{"formula": "BiSbTe3", "sg": "R3m", "case": "two-dimensional structure, 2 layers", "xc": "HSE06", "calculated band gap [eV]": 0.7}
{"formula": "InGaS2", "sg": "R3m", "xc": "PBE+D3(BJ)", "remark": "without LO-TO splitting", "highest zone-center phonon frequency [cm⁻¹]": 329}
{"formula": "W3MoSe4Te4", "sg": "Pmm2", "case": "Bi substituting for Te (next to 1 Mo and 2 W), 25% Bi", "xc": "PBE+D3(BJ)", "calculated gap between filled and empty levels [eV]": 0.000}
{"formula": "Cd2SSe", "sg": "P4/mmm", "case": "neutral S on the Se site (S(Se)), 32-atom cell, from the pure elements", "xc": "GGA-PBEsol", "formation energy [eV]": -0.2}
{"formula": "Sb4SeSTe4", "sg": "Pm", "case": "two-dimensional structure, 1 layer", "xc": "PBE+D3(BJ)", "formation energy [eV per atom]": -0.1}
{"formula": "Ti2AlN", "sg": "P63/mmc", "case": "Pb incorporated on the Al sublattice (Pb(Al)), 1 in 8", "xc": "r²SCAN", "remark": "doubtful: it includes the strain energy of another functional's geometry", "substitution energy [eV]": 1.1}
{"formula": "MgZnS2", "sg": "Pmc21", "xc": "PBE+D3", "remark": "doubtful: it includes the strain energy of another functional's geometry", "energy of mixing from ZnS and MgS in the P63mc structure [meV/atom]": 23.42}
{"formula": "3R-molybdenum(IV) selenide", "case": "two-dimensional structure, 3 layers", "xc": "TPSS", "remark": "doubtful", "electron affinity [eV]": 4.1}
{"formula": "YSc5N6", "sg": "C2/m", "xc": "GGA-PBE", "mean distance from Sc to its 6 nearest neighbours [Å]": 2.280}
{"formula": "ScZnAlO4(11-20) surface", "sg": "R3m", "case": "6.5 Å film", "xc": "LDA", "surface energy [J/m²]": 0.6}
{"formula": "BaSr3In4O10", "sg": "P1", "xc": "GGA-PBE", "energy of mixing from Ba2In2O5 and Sr2In2O5 in the Ima2 structure [meV/atom]": 1.750}
{"formula": "AgPd2AuSn2", "sg": "P-3m1", "case": "(10-10) surface, 4.0 Å film", "xc": "LDA", "work function [eV]": 4.6}
{"formula": "VNbC2", "sg": "P4/mmm", "case": "(110) surface, 4.4 Å film", "xc": "GGA-PBE", "mean distance to the nearest neighbour [Å]": 2.061, "distance between the film's outermost nuclei [Å]": 2.193, "shortest distance between two atoms [Å]": 2.001}
{"formula": "Cu3NbSe2S2", "sg": "Cmm2", "case": "neutral Nb-site vacancy (V(Nb)), 32-atom cell", "xc": "SCAN", "calculated widest gap near the Fermi level [eV]": 0.949, "calculated gap between filled and empty levels [eV]": 0.000}
{"formula": "WMoGeSi3", "sg": "P4mm", "case": "neutral Ge-site vacancy (V(Ge)), 24-atom cell, from the pure elements", "xc": "GGA-PBEsol", "formation energy [eV]": 2.5}
{"formula": "MgSiO3", "sg": "C2/m", "case": "(100) surface, 20.7 Å film", "xc": "GGA-PBEsol", "mean distance to the nearest neighbour [Å]": 1.776, "distance between the film's outermost nuclei [Å]": 19.59, "shortest distance between two atoms [Å]": 1.624}
{"formula": "Li2AgBi", "sg": "F-43m", "xc": "GGA-PBE", "density of states within about 0.4 eV of the Fermi level [states/eV per atom]": 0.092}
{"formula": "Sc5InN6", "sg": "C2/m", "xc": "GGA-PBEsol", "mean electron effective mass [electron masses]": 0.31}
{"formula": "yttrium monochloride", "sg": "R-3m", "case": "two-dimensional structure, 2 layers", "xc": "LDA", "work function [eV]": 4.9}
{"formula": "Ga2AlAs3(11-20) surface", "sg": "P3m1", "case": "10.2 Å film", "xc": "PBE+D3", "calculated band gap [eV]": 0.8}
{"formula": "lithium nitride hydride(110) surface", "sg": "I41/a", "case": "6.8 Å film", "xc": "PBE+D2", "ionization potential [eV]": 3.4}
{"formula": "diniobium pentoxide", "sg": "Pbam", "case": "H incorporated on the O sublattice (H(O)) (site 3 of 3), 1 in 20", "xc": "SevenNet-l3i5 (machine-learned potential)", "substitution energy [eV]": 4.2}
{"formula": "Mg5ZnO6(100) surface", "sg": "C2/m", "case": "6.3 Å film", "xc": "vdW-DF2", "ionization potential [eV]": 5.3}
{"formula": "MgZnSe2", "case": "(11-20) surface slab, about 10 Å thick, with Te for the outermost Se", "xc": "GGA-PBE", "ionization potential [eV]": 5.7}